First-principles data

Within LAK on r²SCAN+rVV10 geometries, S-site-doped 2H-WS2 (P63/mmc) with an atomic ratio N/(S + N) of 2.08% (7.7×10²⁰ cm⁻³) (bulk layered compound, periodic impurities in the neutral charge state, lattice vectors from r2SCAN+rVV10 before doping, SOC off) (remark: not checked against measurements) is found to have a spectral weight kept by the unfolded band (at the Fermi surface) of 60 %, a share of the band on N (at the Fermi surface) of 9.8 % and a share of the band on the replaced atom before doping (at the Fermi surface) of 0.7 %.